Simulation summary

1. m-zirconia, O self-interstitial paired with Cl substituting for O (Oᵢ–Cl_{O}), charge +1, at a 3-fold site of O, C1 symmetry: HSE06 at r2SCAN's lattice bond length r(O–O) in the defect center 1.451 Å
2. pristine GaN (101̄0) facet, O atom (bonded to O, and to N of the surface) of intact adsorbed O2, coverage 1.01 per nm²: r2SCAN+rVV10 bonded O–O distance 1.48 Å, distance from adsorbate O to the bonded surface N atom 1.45 Å, vertical offset Δz from the highest non-H atom of the pre-adsorption surface 1.3 Å
3. bare In0.5Ga0.5As(110), O atom (bonded to O, and to Ga and In of the surface) of intact adsorbed O2, coverage 0.69 per nm²: r2SCAN+rVV10 (remark: the alloy is an ordered stand-in; a bond of the surface opens) bonded O–O distance 1.50 Å, distance from adsorbate O to the bonded surface Ga atom 1.91 Å, distance from adsorbate O to the bonded surface In atom 2.39 Å, vertical offset Δz from the highest non-H atom of the pre-adsorption surface -1.3 Å
4. clean Pd(111) surface, O atom (in O2; bonded to O, and to 2 Pd of the surface) of reacted O3 (split into O2 (on Pd) and O (on Pd)), coverage 0.95 per nm²: r2SCAN+rVV10 (remark: other products may be lower) bonded O–O distance 1.35 Å, d_min(O_ads–Pd_surf) 2.11 Å, d_max(O–Pd) to the surface 2.15 Å, vertical offset Δz from the highest non-H atom of the pre-adsorption surface 1.6 Å